First-principles data

With r2SCAN, we obtain for InTi2N in No. 166 a lowest optical phonon at the zone centre (negative if imaginary) of 105.2 cm⁻¹. With PBEsol, we obtain for MoPb2CaO6 in No. 12 a lowest optical phonon at the zone centre (negative if imaginary) of -26.41 cm⁻¹, a mean electronic relative permittivity of 7.210 and a long-wavelength refractive index (mean over directions) of 2.685. Calculations on Ru2NiAl3 in P4/mmm with SevenNet-l3i5 (machine-learned potential) yield a lowest optical phonon at the zone centre (negative if imaginary) of 90.63 cm⁻¹. With PBEsol, we obtain for GaAlCu4S6 in No. 8 (+1.2% isotropic strain within the (001) plane) a lowest optical phonon at the zone centre (negative if imaginary) of 69.16 cm⁻¹. Calculations on ZnCd2C3N6 in C2/m (+2% biaxial strain in the (010) plane, other dimensions held) with PBEsol yield a lowest optical phonon at the zone centre (negative if imaginary) of 81.15 cm⁻¹, a mean electronic relative permittivity of 4.739 and a long-wavelength refractive index (mean over directions) of 2.177. Calculations on Mg2Bi2S4BrCl in Cm with HSE06 yield a lowest optical phonon at the zone centre (negative if imaginary) of 38.29 cm⁻¹. With PET-OMat-S+D3(BJ) (machine-learned potential), we obtain for ordered AlAs0.875Sb0.125 in No. 115 a lowest optical phonon at the zone centre (negative if imaginary) of 71.20 cm⁻¹, a mean lattice thermal conductivity at 300 K of 40.59 W/(m K), a lattice thermal conductivity across the c axis at 300 K of 41.67 W/(m K), a lattice thermal conductivity along the c axis at 300 K of 38.42 W/(m K) and a mean lattice thermal conductivity at 300 K with a single isotope of each element of 40.92 W/(m K). Calculations on B3N2P in No. 119 (at a pressure of 9 GPa) with r2SCAN yield a lowest optical phonon at the zone centre (negative if imaginary) of 369.8 cm⁻¹. With SevenNet-0 (machine-learned potential), we obtain for Ti4TaCN4 in No. 156 a lowest optical phonon at the zone centre (negative if imaginary) of 69.27 cm⁻¹. Calculations on Ca3AsF3 in No. 11 with HSE06 yield a lowest optical phonon at the zone centre (negative if imaginary) of -108.6 cm⁻¹. Calculations on strontium dialuminate in No. 15 (uniaxial [010] strain of +2%, laterally clamped) with r2SCAN yield a lowest optical phonon at the zone centre (negative if imaginary) of 100.5 cm⁻¹, a mean electronic relative permittivity of 2.652 and a long-wavelength refractive index (mean over directions) of 1.629. In experiments on unstrained SrAl4O7 (C2/c), the refractive index is 1.614 (at 589 nm, least principal value). With PBEsol, we obtain for GePbS4 in No. 82 a lowest optical phonon at the zone centre (negative if imaginary) of 60.77 cm⁻¹. Calculations on ordered CdS0.4Se0.6 in No. 160 (+0.5% isotropic strain within the (0001) plane) with PBEsol yield a lowest optical phonon at the zone centre (negative if imaginary) of 25.06 cm⁻¹. Calculations on PbAuAs in No. 156 with HSE06 yield a lowest optical phonon at the zone centre (negative if imaginary) of 40.46 cm⁻¹. With GAM, we obtain for Al2GaYN4 in No. 25 (with the lattice vectors of ScGaAl2N4) a lowest optical phonon at the zone centre (negative if imaginary) of 124.9 cm⁻¹, a mean electronic relative permittivity of 5.563 and a long-wavelength refractive index (mean over directions) of 2.359. With r2SCAN, we obtain for ordered SnS1.75Te0.25 in No. 160 a lowest optical phonon at the zone centre (negative if imaginary) of 58.29 cm⁻¹. Calculations on diniobium carbide in No. 164 (+2.4% biaxial strain in (10-10), no Poisson relaxation) with HSE06 yield a lowest optical phonon at the zone centre (negative if imaginary) of 141.0 cm⁻¹. Calculations on CaS3 in Aea2 with PBEsol yield a lowest optical phonon at the zone centre (negative if imaginary) of -55.39 cm⁻¹. Calculations on Y2N in No. 166 (with the lattice vectors of In2N) with PET-MAD-S 1.6 (machine-learned potential) yield a lowest optical phonon at the zone centre (negative if imaginary) of 20.48 cm⁻¹. Calculations on MgP2O6 in P-31m with SevenNet-0 (machine-learned potential) yield a lowest optical phonon at the zone centre (negative if imaginary) of 279.4 cm⁻¹. With PBEsol, we obtain for ZnRbP in No. 187 a lowest optical phonon at the zone centre (negative if imaginary) of 79.63 cm⁻¹. With PET-OMat-S (machine-learned potential), we obtain for ScAuO2 in R-3m a lowest optical phonon at the zone centre (negative if imaginary) of 100.8 cm⁻¹, a mean lattice thermal conductivity at 300 K of 14.00 W/(m K), a lattice thermal conductivity across the c axis at 300 K of 10.92 W/(m K), a lattice thermal conductivity along the c axis at 300 K of 20.16 W/(m K) and a mean lattice thermal conductivity at 300 K with a single isotope of each element of 14.00 W/(m K). With PBEsol, we obtain for Cs2Be2PAs in P-6m2 a lowest optical phonon at the zone centre (negative if imaginary) of 41.47 cm⁻¹, a mean lattice thermal conductivity at 300 K of 7.865 W/(m K), a lattice thermal conductivity across the c axis at 300 K of 10.61 W/(m K) and a mean lattice thermal conductivity at 300 K with a single isotope of each element of 7.865 W/(m K). Calculations on ScNi4Cu in F-43m (at 4 GPa) with PBEsol yield a lowest optical phonon at the zone centre (negative if imaginary) of 116.9 cm⁻¹.